Formula & Symmetry & System & experiment & Functional & Remark & Surface energy [J m-2] \\
\hline
AuZn & P6$_{3}$/mmc & (10$\bar{1}$0) face, 13.6 Å thick film & - & DFT (PBEsol) & - & 0.7 \\
WZ InP & - & (10$\bar{1}$0) face, 14.6 Å thick film & InP (F-43m): surface energy 0.86 J/m² (single crystal, (110) face, indentation bend fracture) & r2SCAN+rVV10 & doubtful: it includes the strain energy of another functional's geometry & 0.7 \\
BSbO4 & I-4 & (100) surface, 4.8 Å film & - & DFT (PBEsol) & - & 1.1 \\
MnFe$_{2}$ & Fmmm & (001) face, 11.9 Å thick film & - & DFT (PBE) & doubtful: it includes the strain energy of another functional's geometry & 2.8 \\